{"compound": "MgBe2Se3", "space_group": "Imm2", "method": "HSE06", "complexity factor of the holes in HSE06": 1.4, "hole mass in HSE06, in the lightest direction [mₑ]": 0.29, "hole mass in HSE06, in the heaviest direction [mₑ]": 2.75, "least vertical distance from the holes' band to the next, near its edge, in HSE06 [eV]": 0.12, "assured complexity factor of the holes in HSE06": 1.4, "assured density-of-states mass of the holes in HSE06 [mₑ]": 0.77}
{"compound": "Ag2MgSn2Cl8", "space_group": "No. 12", "method": "HSE06", "complexity factor of the holes in HSE06": 3.3, "hole mass in HSE06, in the lightest direction [mₑ]": 1.43, "hole mass in HSE06, in the heaviest direction [mₑ]": 4.34, "least vertical distance from the holes' band to the next, near its edge, in HSE06 [eV]": 0.03, "assured complexity factor of the holes in HSE06": 2.5, "assured density-of-states mass of the holes in HSE06 [mₑ]": 4.20}
{"compound": "AgCuMgSiTe3Se", "space_group": "No. 7", "method": "HSE06", "complexity factor of the holes in HSE06": 0.9, "hole mass in HSE06, in the lightest direction [mₑ]": 0.32, "hole mass in HSE06, in the heaviest direction [mₑ]": 1.05, "least vertical distance from the holes' band to the next, near its edge, in HSE06 [eV]": 0.09, "assured complexity factor of the holes in HSE06": 0.9, "assured density-of-states mass of the holes in HSE06 [mₑ]": 0.50}
{"compound": "Ag2BeSiSe2S2", "space_group": "C2", "method": "HSE06", "complexity factor of the holes in HSE06": 1.1, "hole mass in HSE06, in the lightest direction [mₑ]": 0.72, "hole mass in HSE06, in the heaviest direction [mₑ]": 1.22, "least vertical distance from the holes' band to the next, near its edge, in HSE06 [eV]": 0.12, "assured complexity factor of the holes in HSE06": 1.1, "assured density-of-states mass of the holes in HSE06 [mₑ]": 1.04}
{"compound": "MgBe3Te4", "space_group": "No. 121", "method": "HSE06", "complexity factor of the holes in HSE06": 1.0, "hole mass in HSE06, in the lightest direction [mₑ]": 0.53, "hole mass in HSE06, in the heaviest direction [mₑ]": 0.56, "least vertical distance from the holes' band to the next, near its edge, in HSE06 [eV]": 0.04, "assured complexity factor of the holes in HSE06": 1.0, "assured density-of-states mass of the holes in HSE06 [mₑ]": 0.52}
{"compound": "Be3TeSe2", "space_group": "No. 44", "method": "HSE06", "complexity factor of the holes in HSE06": 1.6, "hole mass in HSE06, in the lightest direction [mₑ]": 0.18, "hole mass in HSE06, in the heaviest direction [mₑ]": 2.22, "least vertical distance from the holes' band to the next, near its edge, in HSE06 [eV]": 0.24, "assured complexity factor of the holes in HSE06": 1.6, "assured density-of-states mass of the holes in HSE06 [mₑ]": 0.52}
{"compound": "CaMgSbBr", "space_group": "No. 186", "method": "HSE06", "complexity factor of the holes in HSE06": 1.9, "hole mass in HSE06, in the lightest direction [mₑ]": 0.29, "hole mass in HSE06, in the heaviest direction [mₑ]": 4.75, "least vertical distance from the holes' band to the next, near its edge, in HSE06 [eV]": 0.00, "assured complexity factor of the holes in HSE06": 1.9, "assured density-of-states mass of the holes in HSE06 [mₑ]": 0.64}
{"compound": "MgZnBe2Se4", "space_group": "No. 82", "method": "HSE06", "complexity factor of the holes in HSE06": 1.3, "hole mass in HSE06, in the lightest direction [mₑ]": 0.72, "hole mass in HSE06, in the heaviest direction [mₑ]": 0.75, "least vertical distance from the holes' band to the next, near its edge, in HSE06 [eV]": 0.00, "assured complexity factor of the holes in HSE06": 1.3, "assured density-of-states mass of the holes in HSE06 [mₑ]": 0.90}
{"compound": "PdP2", "space_group": "No. 15", "method": "HSE06", "complexity factor of the holes in HSE06": 10.3, "hole mass in HSE06, in the lightest direction [mₑ]": 0.42, "hole mass in HSE06, in the heaviest direction [mₑ]": 9.92, "least vertical distance from the holes' band to the next, near its edge, in HSE06 [eV]": 0.59, "assured complexity factor of the holes in HSE06": 7.2, "assured density-of-states mass of the holes in HSE06 [mₑ]": 2.35}
{"compound": "BaMgSbF", "space_group": "No. 129", "method": "HSE06", "complexity factor of the holes in HSE06": 2.8, "hole mass in HSE06, in the lightest direction [mₑ]": 0.39, "least vertical distance from the holes' band to the next, near its edge, in HSE06 [eV]": 0.26, "assured complexity factor of the holes in HSE06": 2.8, "assured density-of-states mass of the holes in HSE06 [mₑ]": 1.16}
{"compound": "Mg2CdZn2S5", "space_group": "P21", "method": "HSE06", "complexity factor of the holes in HSE06": 1.3, "hole mass in HSE06, in the lightest direction [mₑ]": 1.52, "hole mass in HSE06, in the heaviest direction [mₑ]": 1.68, "least vertical distance from the holes' band to the next, near its edge, in HSE06 [eV]": 0.01, "assured complexity factor of the holes in HSE06": 1.3, "assured density-of-states mass of the holes in HSE06 [mₑ]": 1.93}
{"compound": "ZnBeSe2", "space_group": "I-42d", "method": "HSE06", "complexity factor of the holes in HSE06": 1.7, "hole mass in HSE06, in the lightest direction [mₑ]": 0.60, "hole mass in HSE06, in the heaviest direction [mₑ]": 0.62, "least vertical distance from the holes' band to the next, near its edge, in HSE06 [eV]": 0.01, "assured complexity factor of the holes in HSE06": 1.7, "assured density-of-states mass of the holes in HSE06 [mₑ]": 0.86}
{"compound": "MgGa2Te4", "space_group": "No. 82", "method": "HSE06", "complexity factor of the holes in HSE06": 2.2, "hole mass in HSE06, in the lightest direction [mₑ]": 0.65, "hole mass in HSE06, in the heaviest direction [mₑ]": 0.69, "least vertical distance from the holes' band to the next, near its edge, in HSE06 [eV]": 0.01, "assured complexity factor of the holes in HSE06": 2.2, "assured density-of-states mass of the holes in HSE06 [mₑ]": 1.13}
{"compound": "Al3PS3", "space_group": "Pmn21", "method": "HSE06", "complexity factor of the holes in HSE06": 3.2, "hole mass in HSE06, in the lightest direction [mₑ]": 0.46, "hole mass in HSE06, in the heaviest direction [mₑ]": 42.62, "least vertical distance from the holes' band to the next, near its edge, in HSE06 [eV]": 0.04, "assured complexity factor of the holes in HSE06": 3.2, "assured density-of-states mass of the holes in HSE06 [mₑ]": 2.79}
{"compound": "Mg3In2AlP3Se2S", "space_group": "Pmn21", "method": "HSE06", "complexity factor of the holes in HSE06": 3.1, "hole mass in HSE06, in the lightest direction [mₑ]": 0.17, "least vertical distance from the holes' band to the next, near its edge, in HSE06 [eV]": 0.21, "assured complexity factor of the holes in HSE06": 3.1, "assured density-of-states mass of the holes in HSE06 [mₑ]": 0.85}
{"compound": "ZnAl2As2Te", "space_group": "No. 9", "method": "HSE06", "complexity factor of the holes in HSE06": 1.3, "hole mass in HSE06, in the lightest direction [mₑ]": 0.35, "hole mass in HSE06, in the heaviest direction [mₑ]": 0.68, "least vertical distance from the holes' band to the next, near its edge, in HSE06 [eV]": 0.03, "assured complexity factor of the holes in HSE06": 1.3, "assured density-of-states mass of the holes in HSE06 [mₑ]": 0.60}
{"compound": "ZnInGaP4H4", "space_group": "No. 113", "method": "HSE06", "complexity factor of the holes in HSE06": 5.5, "hole mass in HSE06, in the lightest direction [mₑ]": 0.49, "least vertical distance from the holes' band to the next, near its edge, in HSE06 [eV]": 0.04, "assured complexity factor of the holes in HSE06": 5.5, "assured density-of-states mass of the holes in HSE06 [mₑ]": 2.26}
{"compound": "Mg2ZnBeTe4", "space_group": "No. 82", "method": "HSE06", "complexity factor of the holes in HSE06": 1.9, "hole mass in HSE06, in the lightest direction [mₑ]": 0.63, "hole mass in HSE06, in the heaviest direction [mₑ]": 0.65, "least vertical distance from the holes' band to the next, near its edge, in HSE06 [eV]": 0.00, "assured complexity factor of the holes in HSE06": 1.9, "assured density-of-states mass of the holes in HSE06 [mₑ]": 0.99}
{"compound": "Cd4Te3Se", "space_group": "No. 25", "method": "HSE06", "complexity factor of the holes in HSE06": 1.0, "hole mass in HSE06, in the lightest direction [mₑ]": 0.28, "hole mass in HSE06, in the heaviest direction [mₑ]": 1.00, "least vertical distance from the holes' band to the next, near its edge, in HSE06 [eV]": 0.03, "assured complexity factor of the holes in HSE06": 1.0, "assured density-of-states mass of the holes in HSE06 [mₑ]": 0.48}
{"compound": "MgHg3Te4", "space_group": "No. 215", "method": "HSE06", "complexity factor of the holes in HSE06": 1.9, "hole mass in HSE06, in the lightest direction [mₑ]": 0.51, "hole mass in HSE06, in the heaviest direction [mₑ]": 0.51, "least vertical distance from the holes' band to the next, near its edge, in HSE06 [eV]": 0.00, "assured complexity factor of the holes in HSE06": 1.9, "assured density-of-states mass of the holes in HSE06 [mₑ]": 0.77}
{"compound": "Ca2BiI", "space_group": "R-3m", "method": "HSE06", "complexity factor of the holes in HSE06": 1.1, "hole mass in HSE06, in the lightest direction [mₑ]": 0.28, "hole mass in HSE06, in the heaviest direction [mₑ]": 1.44, "least vertical distance from the holes' band to the next, near its edge, in HSE06 [eV]": 0.53, "assured complexity factor of the holes in HSE06": 1.1, "assured density-of-states mass of the holes in HSE06 [mₑ]": 0.41}
{"compound": "Ag2MgSiS4", "space_group": "No. 82", "method": "HSE06", "complexity factor of the holes in HSE06": 2.6, "hole mass in HSE06, in the lightest direction [mₑ]": 1.13, "hole mass in HSE06, in the heaviest direction [mₑ]": 2.38, "least vertical distance from the holes' band to the next, near its edge, in HSE06 [eV]": 0.57, "assured complexity factor of the holes in HSE06": 2.6, "assured density-of-states mass of the holes in HSE06 [mₑ]": 2.59}
{"compound": "AgZn2AlTe4", "space_group": "No. 121", "method": "HSE06", "complexity factor of the holes in HSE06": 1.0, "hole mass in HSE06, in the lightest direction [mₑ]": 0.45, "hole mass in HSE06, in the heaviest direction [mₑ]": 0.56, "least vertical distance from the holes' band to the next, near its edge, in HSE06 [eV]": 0.00, "assured complexity factor of the holes in HSE06": 1.0, "assured density-of-states mass of the holes in HSE06 [mₑ]": 0.53}
{"compound": "PbI2", "space_group": "No. 58", "method": "HSE06", "complexity factor of the holes in HSE06": 2.1, "hole mass in HSE06, in the lightest direction [mₑ]": 0.69, "hole mass in HSE06, in the heaviest direction [mₑ]": 1.07, "least vertical distance from the holes' band to the next, near its edge, in HSE06 [eV]": 0.44, "assured complexity factor of the holes in HSE06": 2.0, "assured density-of-states mass of the holes in HSE06 [mₑ]": 1.31}
{"compound": "AgIn3P2Te2", "space_group": "No. 115", "method": "HSE06", "complexity factor of the holes in HSE06": 0.9, "hole mass in HSE06, in the lightest direction [mₑ]": 0.25, "hole mass in HSE06, in the heaviest direction [mₑ]": 0.83, "least vertical distance from the holes' band to the next, near its edge, in HSE06 [eV]": 0.18, "assured complexity factor of the holes in HSE06": 0.9, "assured density-of-states mass of the holes in HSE06 [mₑ]": 0.30}
{"compound": "MgInPSe", "space_group": "No. 31", "method": "HSE06", "complexity factor of the holes in HSE06": 4.3, "hole mass in HSE06, in the lightest direction [mₑ]": 0.17, "hole mass in HSE06, in the heaviest direction [mₑ]": 24.97, "least vertical distance from the holes' band to the next, near its edge, in HSE06 [eV]": 0.21, "assured complexity factor of the holes in HSE06": 4.3, "assured density-of-states mass of the holes in HSE06 [mₑ]": 1.13}
{"compound": "TmAuS2", "space_group": "No. 62", "method": "HSE06", "remark": "without spin-orbit coupling", "complexity factor of the holes in HSE06": 5.4, "hole mass in HSE06, in the lightest direction [mₑ]": 0.51, "hole mass in HSE06, in the heaviest direction [mₑ]": 4.13, "least vertical distance from the holes' band to the next, near its edge, in HSE06 [eV]": 0.00, "assured complexity factor of the holes in HSE06": 1.3, "assured density-of-states mass of the holes in HSE06 [mₑ]": 1.39}
{"compound": "Ag2SnBr4", "space_group": "No. 139", "method": "HSE06", "complexity factor of the holes in HSE06": 8.8, "hole mass in HSE06, in the lightest direction [mₑ]": 0.13, "least vertical distance from the holes' band to the next, near its edge, in HSE06 [eV]": 1.07, "assured complexity factor of the holes in HSE06": 8.8, "assured density-of-states mass of the holes in HSE06 [mₑ]": 0.80}
{"compound": "Be2Si2As3P", "space_group": "No. 5", "method": "HSE06", "complexity factor of the holes in HSE06": 1.5, "hole mass in HSE06, in the lightest direction [mₑ]": 0.32, "hole mass in HSE06, in the heaviest direction [mₑ]": 0.60, "least vertical distance from the holes' band to the next, near its edge, in HSE06 [eV]": 0.01, "assured complexity factor of the holes in HSE06": 1.5, "assured density-of-states mass of the holes in HSE06 [mₑ]": 0.54}
{"compound": "TlGeCl3", "space_group": "No. 19", "method": "HSE06", "complexity factor of the holes in HSE06": 1.3, "hole mass in HSE06, in the lightest direction [mₑ]": 0.76, "hole mass in HSE06, in the heaviest direction [mₑ]": 3.94, "least vertical distance from the holes' band to the next, near its edge, in HSE06 [eV]": 0.14, "assured complexity factor of the holes in HSE06": 1.3, "assured density-of-states mass of the holes in HSE06 [mₑ]": 1.62}
{"compound": "Cu2BeSiSe4", "space_group": "No. 82", "method": "HSE06", "complexity factor of the holes in HSE06": 0.9, "hole mass in HSE06, in the lightest direction [mₑ]": 0.49, "hole mass in HSE06, in the heaviest direction [mₑ]": 0.72, "least vertical distance from the holes' band to the next, near its edge, in HSE06 [eV]": 0.14, "assured complexity factor of the holes in HSE06": 0.9, "assured density-of-states mass of the holes in HSE06 [mₑ]": 0.59}
{"compound": "MgGeAs2", "space_group": "I-42d", "method": "HSE06", "complexity factor of the holes in HSE06": 0.9, "hole mass in HSE06, in the lightest direction [mₑ]": 0.21, "hole mass in HSE06, in the heaviest direction [mₑ]": 0.49, "least vertical distance from the holes' band to the next, near its edge, in HSE06 [eV]": 0.11, "assured complexity factor of the holes in HSE06": 0.9, "assured density-of-states mass of the holes in HSE06 [mₑ]": 0.32}